Calculated properties

Si vacancy near the SiO$_2$/4H-SiC(1-100) interface, depth 1.1 Å on the 4H-SiC side of interface 2, 3C+1O coordination by HSE06 (remark: one site in one model; its rebonding leaves an atom further out short of a bond; a broken-symmetry spin state) -> net spin moment (charge state -1) 1 μB, shortest distance across the vacancy, O-C (charge state -1) 2.86 Å, largest Hirshfeld spin of one atom, on C (charge state -1) 0.53 μB